First-principles data

Q: What does DFT (LDA) give for PdAgSn2 intermetallic (P-3m1) (remark: doubtful: it includes the strain energy of another functional's geometry)?
A: The E_form is -0.25 eV per atom.